First-principles data

Task: estimate the HSE06@PBE result for tetragonal Pb2GaNbO6 (P4/mmm, #123) (lattice fixed to that of Pb2InNbO6).
Answer: calculated smallest direct gap 3.173 eV